Within DFT-PBE, ordered In$_{0.5}$Ga$_{0.5}$Sb (P3m1, #156) (-3% isotropic strain within the (0001) plane) is found to have an out-of-plane strain ε$_{⊥}$ for the (0001) orientation of 1.413 %.